We ran r2SCAN with spin–orbit coupling on sulvanite-type Cu3VTe4 (space group P-43m) and found that its valence-band spin-orbit splitting ΔSO is 0.27 eV, its SOC-induced valence-band spin splitting is 2 meV and its CB spin splitting is 0.00 meV.

We ran r²SCAN on orthorhombic Sc3Rh4Si4 (space group Immm) and found that its orbital-resolved DOS at EF for Sc 3d (eV⁻¹ per Sc atom) is 0.46, its orbital-resolved DOS at EF for Rh 4d (eV⁻¹ per Rh atom) is 0.44 and its orbital-resolved DOS at EF for Si 3p (eV⁻¹ per Si atom) is 0.30.

We ran HSE on monoclinic CaV3O(PO4)3 (space group P2_1) and found that its computed direct band gap is 2.37 eV.

We ran r2SCAN+rVV10 on rhombohedral CsYbS2 (space group R-3m) and found that its ⟨q_Bader⟩(Cs) is 0.78 e, its ⟨q_Bader⟩(Yb) is 1.88 e and its ⟨q_Bader⟩(S) is -1.33 e.

When cubic CuCo4S8 (space group F-43m) is calculated with r²SCAN, the unscreened Drude plasma energy is 2.30 eV, the energy of the lowest-lying plasmon is 21.83 eV, the solar-weighted absorptance of an optically thick sample is 56 %, the fraction of daylight transmitted by a 10-nm-thick film is 33 % and the mean imaginary part of the interband dielectric function from 800 to 2500 nm is 18.

We ran r2SCAN+rVV10 on rhombohedral Rb3NaU3Te8 (space group R-3m) and found that its V/N is 39.4 Å^3/atom.

When orthorhombic YAgSeS (space group Cmm2) is calculated with HSE, the computed direct band gap is 1.84 eV and the computed energy gap including spin-orbit interaction is 1.83 eV.

We ran r2SCAN+rVV10 on orthorhombic AuAsTe (space group Ima2) and found that its interband ε2 at 3 eV is 16 and its interband ε2 at 5 eV is 7.1.

We ran r²SCAN on tetragonal Sr2Pd3InAs4 (space group P-4m2) and found that its real part of the dielectric constant at a wavelength of 633 nm is 0.88 and its ε″(633 nm) is 10.

When V2WBr12 (space group C2/m) is calculated with r2SCAN+U+rVV10, the computed direct band gap is 0.91 eV and the computed energy gap including spin-orbit interaction is 0.84 eV.

When monoclinic KSnPS4 (space group P2_1/c) is calculated with r2SCAN shifted to the HSE06 gap, the computed onset–gap separation (E_onset − E_gap) is 0.13 eV, the direct absorption edge (α = 10 μm⁻¹) is 3.06 eV, the direct contribution to the absorption coefficient at 589 nm is 0.00 per μm and the ideal PCE at 0.5 μm absorber thickness (direct transitions only) is 8.9 %.

We ran r²SCAN on Sr2Pd3InSn4 (space group P-4m2) and found that its volume-normalized absorption cross section of a small nanosphere in water (400–700 nm) is 24 μm²/μm³ and its volume-normalized absorption cross section of a small nanosphere in water (700–1350 nm) is 7.4 μm²/μm³.

When monoclinic MgHgI3 (space group C2/m) is calculated with r2SCAN+rVV10, the EFG Vzz (Mg) is 0.78 ×10²¹ V/m², the ηQ(Mg) is 0.23, the magnitude of the Mg quadrupole coupling constant is 3.73 MHz and the highest pure quadrupole resonance frequency of magnesium is 1.11 MHz.

When tetragonal La2Pd4SbAs3 (space group P-4m2) is calculated with r²SCAN, the orbital-resolved DOS at EF for La 5d (eV⁻¹ per La atom) is 0.46, the orbital-resolved DOS at EF for La 4f (eV⁻¹ per La atom) is 0.11, the orbital-resolved DOS at EF for Pd 4d (eV⁻¹ per Pd atom) is 0.32, the orbital-resolved DOS at EF for Sb 5s (eV⁻¹ per Sb atom) is 0.040, the orbital-resolved DOS at EF for Sb 5p (eV⁻¹ per Sb atom) is 0.32 and the orbital-resolved DOS at EF for As 4s (eV⁻¹ per As atom) is 0.043.

We ran r²SCAN on CaMgPb (space group Pnma) and found that its density of states at the Fermi level is 0.040 per eV per atom.

We ran r²SCAN on AuSiF6 (space group P-1) and found that its V/N is 12.6 Å^3/atom.

We ran r2SCAN+rVV10 shifted to the HSE06 gap on trigonal C6H18Cl2N18O4Zn (space group P3) and found that its refractive index at 589 nm (E ⊥ c) is 1.69 and its refractive index at 589 nm for light polarized along c is 1.76.

When NiPdNbTe3 (space group P21/m) is calculated with r2SCAN+rVV10, the density of states at the Fermi level is 0.44 per eV per atom.

We ran HSE on monoclinic Tl2SrNpBr8 (space group P2/m) and found that its computed bandgap is 1.99 eV.

We ran r²SCAN on tetragonal Sr3Ca12Al (space group P4/mmm) and found that its reflectivity at 450 nm is 56 %, its reflectivity at 550 nm is 72 %, its reflectivity at 633 nm is 75 % and its reflectivity at 650 nm is 74 %.

We ran r²SCAN on La3Y2TaN6 (space group C2/m) and found that its reflectivity at 450 nm is 24 %, its reflectivity at 550 nm is 21 %, its reflectivity at 633 nm is 13 % and its reflectivity at 650 nm is 11 %.

When HgFe(SCN)4 (space group I-4) is calculated with r²SCAN, the magnetization M is 0.29 Bohr magnetons per atom.

When tetragonal La2Au3InAl4 (space group P-4m2) is calculated with r²SCAN, the density of states at the Fermi level is 0.38 per eV per atom.

We ran r²SCAN on hexagonal Mg2Au (space group P-62m) and found that its computed energy gap including spin-orbit interaction is 0.00 eV.

When hexagonal Cs6CaS4 (space group P6_3mc) is calculated with r2SCAN+rVV10, the V/N is 39.1 Å^3/atom.

When hexagonal Sc6MnGa2 (space group P-62m) is calculated with r²SCAN, the EFG Vzz (Mn) is 4.73 ×10²¹ V/m², the ηQ(Mn) is 0.00, the magnitude of the Mn quadrupole coupling constant is 37.7 MHz, the highest pure quadrupole resonance frequency of manganese is 11.3 MHz, the EFG Vzz (Ga) is 10.7 ×10²¹ V/m² and the ηQ(Ga) is 0.00.

When triclinic La8RuAg2C (space group P-1) is calculated with r²SCAN, the shear modulus G is 14.3 GPa, the Young's modulus is 38.0 GPa, the Poisson ratio is 0.33, the calculated density is 6.46 g/cm^3, the hydrostatic bulk modulus is 36.0 GPa and the universal anisotropic index is 0.37.

We ran r²SCAN on triclinic Pd12Te (space group P-1) and found that its nearest-neighbour bond length d(Pd–Te) is 2.62 Å and its Pd–Pd nearest-neighbor distance is 2.74 Å.

When tetragonal LaRu2Sn2 (space group I4/mmm) is calculated with r²SCAN, the reflectivity at 450 nm is 44 %, the reflectivity at 550 nm is 44 %, the reflectivity at 633 nm is 45 % and the reflectivity at 650 nm is 46 %.

We ran r²SCAN on triclinic Ni2Ru3Ir6 (space group P-1) and found that its density of states at the Fermi level is 1.03 per eV per atom.

When rhombohedral BaCaTe2 (space group R-3m) is calculated with r2SCAN+rVV10, the density of states effective mass for electrons is 0.96 m_e, the effective density of states in the conduction band at 300 K is 2.4e+19 per cm³, the energy separation to the next conduction band is 2.30 eV, the hole mass is 0.58 m_e, the density of states effective mass of holes is 0.57 m_e and the Nv at 300 K is 1.1e+19 per cm³.

We ran r²SCAN on tetragonal Mg5PdAl (space group P4/mmm) and found that its hyperbolic spectral bandwidth Δ(ħω) is 0.00 eV and its mean imaginary part of the interband dielectric function from 800 to 2500 nm is 40.